First-principles data

Intact adsorbed hexafluoroacetylacetone (enol) on bare monoclinic HfO2(001) (coverage 0.95 per nm²) was studied in r2SCAN on r2SCAN+rVV10 geometries (remark: the surface is metastable, as it has a lower form; at best metastable, as a reacted form is lower; a bond of the surface opens), where its shift of the vacuum level by the adsorbate (relative to the adsorbate-free surface) equals -0.21 eV.

Within r2SCAN on r2SCAN+rVV10 geometries, the adsorbed product of the step O-H* + SnMe4 → O-SnMe3* + CH4 on hydroxyl-terminated wurtzite ZnO(0001) with bridging OH at a surface density of 5.6 nm⁻² (surface coverage 0.92 nm⁻²) (remark: the slab has an unscreened polarization field; the product may have lower forms) is found to have a shift of the vacuum level by the adsorbate (relative to the adsorbate-free surface) of 0.10 eV.

The adsorbed product of the step O-H* + GaEt3 → O-GaEt2* + C2H6 on hydroxylated (010) face of beta-Ga2O3 bearing 5.8 terminal and 5.8 bridging OH groups per square nanometer (surface coverage 0.73 nm⁻²) was studied in r2SCAN on r2SCAN+rVV10 geometries (remark: the product may have lower forms), where its shift of the vacuum level by the adsorbate (relative to the adsorbate-free surface) equals -0.14 eV.